* ZrSi2 (Cmcm), interstitial P, P takes a site of Si and pushes that atom out, under 1 bar each of PH3 and H2, if no compound forms: PBEsol on rescaled r²SCAN geometries (remark: not checked against measurements) log10 of the solubility in P atoms per host atom (100 °C) -36.2, log10 of the solubility in P atoms per host atom (400 °C) -19.6, log10 of the solubility in P atoms per host atom (800 °C) -11.8